Computed values

Calculations on Y4PtCu3 [Pmm2] with DFT-PBEsol yield a density of states within about 0.4 eV of the Fermi level of 0.758 states/eV per atom, a shear modulus (Hill average) of 25.08 GPa, a Young's modulus (Hill average) of 68.27 GPa, a Poisson's ratio (Hill average) of 0.361, a longitudinal speed of sound in a polycrystal of 3.970 km/s and a transverse speed of sound in a polycrystal of 1.850 km/s.
Calculations on the YbZnPb(10-10) surface [P63mc] (12.2 Å film) with hybrid DFT (HSE06) (remark: doubtful: it includes the strain energy of another functional's geometry) yield a surface energy of 1.01 J/m².
With DFT (r2SCAN), we obtain for neutral antisite Zn on the Cd sublattice (Zn_Cd) (site 3 of 4) in MgCd4Zn3S8 [Cm] (32-atom cell, from the pure elements) a defect formation energy of -0.36 eV.
Calculations on the Rb2NiAs2(100) surface [Cmcm] (6.8 Å film) with hybrid DFT (HSE06) yield a calculated band gap of 1.18 eV.
Calculations on the Sc2MnFeCGe2(010) surface [Cm] (3.7 Å film) with BLYP yield a work function of 3.64 eV.
With r2SCAN+D3(BJ)-ATM, we obtain for Se substituting for O in Sr4IrO6 [R-3c] (1 in 24) a net spin moment of the cell of 4 μB and a largest spin moment on one atom of 0.533 μB.
With hybrid DFT (HSE06), we obtain for neutral Li in an interstitial position (Li_i) in BaMg2As2 [I4/mmm] (45-atom cell, from the pure elements) (remark: doubtful: it includes the strain energy of another functional's geometry) a defect formation energy of 1.32 eV.
With DFT (LDA), we obtain for neutral interstitial O (O_i) in LiLaC2O6 [C2/c] (40-atom cell, from the pure elements) (remark: doubtful: it includes the strain energy of another functional's geometry) a defect formation energy of 0.99 eV.
With r2SCAN+D3(BJ)+SOC, we obtain for the eta-AuSn4(010) surface [Ccce] (5.9 Å film) a work function of 3.82 eV.
Calculations on the NaLi4NBr2(11-20) surface [R-3m] (5.7 Å film) with HSE12s yield an ionization potential of 3.99 eV.
With DFT (r2SCAN), we obtain for a neutral missing W atom (v_W) (next to 12 Co, 1 Mo and 3 W) in NbW2MoCo8 [P3m1] (36-atom cell) (remark: doubtful: the cells may be in different spin or electronic states, so their differences needn't come from the stated change) a mean outward shift of the defect site's first shell of neighbours of -0.028 Å and a largest shift of a host atom of 0.104 Å.
Calculations on a neutral Mg vacancy (next to 6 Mg and 8 Rh) in Mg2Rh3Si [Cmmm] (36-atom cell) with DFT (r2SCAN) yield a mean outward shift of the defect site's first shell of neighbours of -0.013 Å and a largest shift of a host atom of 0.075 Å.
With DFT (r2SCAN), we obtain for Cu4Zn2SnGeSeS3Te4 [Cm] an energy of mixing from Cu4Zn2Sn2SeS3Te4 and Cu4Zn2Ge2SeS3Te4 in the Cm structure of 5.765 meV/atom.
With DFT-PBEsol, we obtain for a Fe substitutional on Mo (Fe_Mo) in NbMo2Pt [P42/mmc] (1 in 16) a density of states within about 0.4 eV of the Fermi level of 1.083 states/eV per atom, a spin polarisation near the Fermi level of -3.99 %, a net spin moment of the cell of 1.332 μB and a largest spin moment on one atom of 1.908 μB.
Calculations on a Ga substitutional on Au (Ga_Au) in Au2In3Sb [P-4m2] (1 in 8) with OFR2 yield a density of states within about 0.4 eV of the Fermi level of 0.378 states/eV per atom.
Calculations on a neutral missing Cu atom (v_Cu) (site 3 of 3) in Ni4Cu3Al [Pmm2] (32-atom cell, from the pure elements) with DFT (LDA) (remark: doubtful: it includes the strain energy of another functional's geometry) yield a defect formation energy of 1.71 eV.